Simulation summary

Compound  Space group  System  Functional  Result  measured
Li2TiO3  Cmc21  -  HSE06  calculated bandgap 5.79 eV  -
K2NiF6  Fm-3m, No. 225  -  r2SCAN  density ρ 3.21 g cm⁻³; atomization energy per atom 3.79 eV/atom  -
PdGeS  R3  -  r2SCAN  density ρ 6.77 g cm⁻³; energy relative to the most stable decomposition products 7 meV/atom; atomization energy per atom 4.13 eV/atom  -
Na2ThTi3O9  P21/c, No. 14  -  r2SCAN  clamped-ion dielectric permittivity ε(∞) 5.61; wavenumber of the softest optical phonon 58 cm-1; max. Gamma-point phonon frequency (incl. LO/TO splitting) 858 cm-1; largest principal Born effective charge of Ti 8.36 e; greatest of the three principal refractive indices 2.39  -
CsYZnSe3  Cmcm, No. 63  -  a calculation of effective masses (r2SCAN on HSE06's structure, without spin-orbit coupling)  effective hole mass mh* along the direction of smallest mass 0.30 m₀; largest principal effective mass of holes 6.59 m₀; energy separation to the next band at the valence band maximum 0.10 eV; smallest splitting between the lowest and next conduction bands near the conduction band minimum 0.25 eV; smallest separation ΔE_min to the next band for near-edge hole states 0.04 eV  -
Ba2NH  P-3m1, No. 164  -  r2SCAN+rVV10  pressure derivative of the average refractive index (dn/dP) 37.25 10⁻³ per GPa; largest stress-optical coefficient 110.42 per TPa; largest longitudinal-mode acousto-optic figure of merit 103.2 10⁻¹⁵ s³/kg; largest Brillouin scattering figure of merit n⁷p²/ρv 2234.5 10⁻⁹ m² s/kg  -
CsLaO2  P63/mmc, No. 194  -  PBEsol, harmonic  lowest Γ-point optical phonon frequency (PBEsol, negative if imaginary) 33 cm-1; highest Γ-point phonon frequency without LO-TO splitting (PBEsol) 422 cm-1; lowest cell-doubling zone-boundary phonon frequency from PBEsol (imaginary frequencies given as negative) 19 cm-1; GGA-PBEsol frequency of the leading phonon instability (negative, 0 if absent) 0 cm-1; ω_max (PBEsol phonons) 453 cm-1; average phonon frequency (PBEsol) 191 cm-1  -
Tl3(CO3)F  P63/m, No. 176  -  r2SCAN  total magnetic moment per atom 0.00 μ_B/atom  -
Cd2B2O5  P-1, No. 2  -  r2SCAN+rVV10  density ρ 5.22 g cm⁻³; energy relative to the most stable decomposition products 7 meV/atom; atomization energy per atom 5.37 eV/atom  -
Al4CS4  I-4, No. 82  -  r2SCAN  calculated bandgap 3.15 eV  -
LiZrIn2  P4/mmm  -  PBEsol with the coupling to phonons  Sommerfeld coefficient 8.27 mJ/(mol K²)  -
RbVCl6  F-43m, No. 216  -  r2SCAN+rVV10  V/N 28.2 Å³ per atom  -
Nb2CH  P3m1, No. 156  -  PBEsol with the coupling to phonons  Sommerfeld coefficient 3.39 mJ/(mol K²)  -
NaLiUO4  Pmc21, No. 26  -  the learned potential PET-OMATPES  MLIP energy of the lowest competing structure found relative to the crystal (both relaxed with the same MLIP) -26 meV/atom  -
SnO  Pca21, No. 29  -  HSE06  calculated smallest direct gap 2.99 eV  SnO (P4/nmm): smallest direct gap 2.5 eV
Zr7Sn  P-6m2, No. 187  -  r2SCAN  calculated bandgap 0.00 eV  -
MgGeI4  P2/m, No. 10  -  r2SCAN+rVV10  density ρ 4.78 g cm⁻³; energy relative to the most stable decomposition products 3 meV/atom; atomization energy per atom 2.71 eV/atom  -
Zr2TiTc2  I4/mmm  -  isotropic Eliashberg theory in PBEsol  isotropic Migdal–Eliashberg critical temperature 9.1 K  -
BaPd2Si2  I4/mmm, No. 139  -  r2SCAN  flat-surface solar absorptance 40 %; quasi-static Q_LSPR (−ε1/ε2) at 633 nm 0.81; optical reflectivity at a wavelength of 633 nm 68 %; visible light transmittance of a film 10 nm thick 43 %  -
Y5Pt3  P4/ncc, No. 130  -  r2SCAN  signed spin polarisation of the current (majority +, minority −) 20 %; minimum plasma frequency over all directions 1.87 eV; intraband plasma frequency maximised over crystal directions 2.58 eV; ρ0λ 29.0 10⁻¹⁶ Ω m²; ρλ figure of merit along the optimum axis 21.4 10⁻¹⁶ Ω m²; highest ρλ among the transport axes 35.3 10⁻¹⁶ Ω m²  -
SrPt2Cd2  I4/mmm, No. 139  -  r2SCAN  V/N 22.6 Å³ per atom  -
KTlO  R3m  -  r2SCAN+rVV10  density ρ 6.61 g cm⁻³; energy relative to the most stable decomposition products 38 meV/atom; atomization energy per atom 3.13 eV/atom  -
ThTiBr4Cl4  I-4, No. 82  -  r2SCAN  high-frequency dielectric constant ε∞ (r2SCAN) 3.68  -
Mg5Ga2Pb  I4/mcm, No. 140  -  r2SCAN  total magnetic moment per atom 0.00 μ_B/atom  -
ZrNCl  R-3m, No. 166  -  r2SCAN+D4  electron density-of-states effective mass 2.92 m₀; smallest splitting between the lowest and next conduction bands near the conduction band minimum 1.10 eV; m*e along the lightest axis 0.54 m₀; vertical energy gap from the conduction band edge to the next band up 1.14 eV; hole DOS mass 1.12 m₀; smallest separation ΔE_min to the next band for near-edge hole states 1.45 eV  -
CuTa2Se5  Cmcm  -  r2SCAN+rVV10, from the Fermi surface  mean free-carrier plasma frequency ωpl 2.66 eV  -
Zr5SnSb3  P63/mcm, No. 193  -  r2SCAN  density ρ 7.84 g cm⁻³; atomization energy per atom 5.13 eV/atom; density of states at the Fermi energy 0.662 per eV per atom  -
SnP3  R-3m, No. 166  -  r2SCAN  flat-surface solar absorptance 55 %; quasi-static Q_LSPR (−ε1/ε2) at 633 nm 0.00; optical reflectivity at a wavelength of 633 nm 39 %; visible light transmittance of a film 10 nm thick 32 %; ΔR between polarizations at 633 nm 5 points; intermediate principal plasma energy normalized to the largest 0.71  -
Na9Ca3O4  R-3m, No. 166  -  r2SCAN  V/N 23.9 Å³ per atom  -
K2HfAs2O6  R-3m  -  r2SCANh  calculated bandgap 4.63 eV  -
K2NaSb  Cmcm, No. 63  element: Na  PBEsol, harmonic  lowest optical phonon frequency at Γ (PBEsol, negative if imaginary) 39 cm-1; highest Γ-point phonon frequency without LO-TO splitting (PBEsol) 239 cm-1; lowest cell-doubling zone-boundary phonon frequency from PBEsol (imaginary frequencies given as negative) 34 cm-1; GGA-PBEsol frequency of the leading phonon instability (negative, 0 if absent) 0 cm-1; ω_max (PBEsol phonons) 242 cm-1; average phonon frequency (PBEsol) 93 cm-1  -
Be(SCN)2  C2, No. 5  -  LDA  clamped-ion dielectric permittivity ε(∞) 3.55; min ω_opt(Γ) 81 cm-1; max. Gamma-point phonon frequency (incl. LO/TO splitting) 2220 cm-1; combined spectral width of the hyperbolic regions 222 cm-1; lowest polar phonon frequency 423 cm-1  -